Simulation summary

With PBEsol ΔSCF on r2SCAN geometries, we obtain for As replacing Si neighboring F replacing O in low quartz (silicon(IV) oxide) (charge -2, atom: Si with 3 O at 1.66 to 1.72 Å, 1 F at 1.74 Å and 1 As at 2.50 Å, 1.3 Å from the defect) (remark: such values missed their lab check; the frozen core may make Si's shifts 10 to 20% too large) a core-level Si 2p binding-energy shift (relative to the perfect crystal) of -2.60 eV.
With r2SCAN on r2SCAN+rVV10 geometries, we obtain for 2H-MoS2 (P63/mmc) with Ta on 4.17% of the Mo sites (7.7×10²⁰ cm⁻³) (bulk layered crystal, periodic array of neutral dopants, at the undoped r2SCAN+rVV10 lattice) (remark: the same calculation in HSE06 missed its lab check) a change from spin-orbit coupling in the optical effective mass (undoped host with as many holes in rigid bands) of 0.0 %.
Calculations on the ligand transfer Cl* + Zn(C2H5)2 → C2H5* + ZnCl(C2H5), which hands C2H5 to a top Cu atom (originally bonded to 4 Cl) on CuCl₂(001) surface (1.67 nm² cell) with HSE06-D3(BJ)//r2SCAN+rVV10 (remark: not checked against measurements; a lower magnetic state may exist; its electronic state is in doubt; the product has a lower form) yield a desorption energy of the gaseous product of 1.31 eV.
With transition-state theory on rev-vdW-DF2//r2SCAN+rVV10, we obtain for MoCl5 adsorbed on a full inhibitor layer of CF3COOH (bound by CF3COOH → C2O2F3* + ½ H2; 5.6 per nm²) on pristine TiN(100) (1.78 nm² cell, gas at 10 Pa) (remark: not checked against measurements; with estimated vibrations) a log10 of the equilibrium fractional coverage by the intact molecule, ignoring reactions (400 °C) of -11.7.
With DD-r2SCAN, we obtain for a H interstitial defect neighboring a N interstitial defect in baddeleyite-type hafnium dioxide (net spin 1 μB at charge -1 and 0 μB at charge -2, in a metastable form at charge -2) (remark: one charge is never the lowest (negative U); the same atoms are lower as another defect) a transition level above valence band (-1/-2) of 3.34 eV and a transition level below conduction band (-1/-2) of 3.24 eV.
With ωB97M-V//r2SCAN+rVV10, we obtain for the reaction N-H* + Si2Cl6 → N-Si(SiCl3)Cl2* + HCl (first ligand exchange; SiCl3 = trichlorosilyl) on β-Si₃N₄ (0001) surface with NH₂ and NH densities of 6.0 and 6.0 nm⁻², respectively (1.50 nm² cell) (remark: r2SCAN+rVV10 missed its lab check on barriers; other bonds change too) a reverse barrier (from the adsorbed products) of 1.03 eV and an overall barrier (largest rise from any state to a later one, desorption included) of 0.79 eV.
With HSE06 ΔSCF on r2SCAN+rVV10 geometries, we obtain for a surface O atom (bonded to H and 2 La, and to Hf of the adsorbate; donating an H bond to O; 0.1 Å above the adsorbate-free surface's top heavy atom; one of 2 alike) beside the adsorbed product of the step O-H* + HfCl4 → O-HfCl3* + HCl on La₂O₃(0001) (hexagonal, hydroxylated, 10.0 OH/nm²) (coverage 0.83 per nm²) (remark: its lab check passed, but had no case like this; one of several forms of this termination; the surface is metastable, as it has a lower form; the product may have lower forms; a little less sure, as it converged slowly) a core-level O 1s binding energy (from the vacuum level of the adsorbate-free surface, calibrated to one measured line) of 534.73 eV.
With ωB97M-V//PBE0-D3(BJ), we obtain for the gas-phase reaction AlEt3 + H2O → AlEt2(OH) + C2H6 (remark: not checked against measurements; the reactants first form a complex; the barrier from the reactants' complex may be much higher) an activation enthalpy at 298 K (one step, from separated reactants) of -16.0 kJ/mol, a Gibbs energy of activation at 298 K and 1 bar (one step, from separated reactants) of 31 kJ/mol, a Gibbs energy of activation at 500 K and 1 bar (one step, from separated reactants) of 62 kJ/mol and a Gibbs energy of activation at 700 K and 1 bar (one step, from separated reactants) of 92 kJ/mol.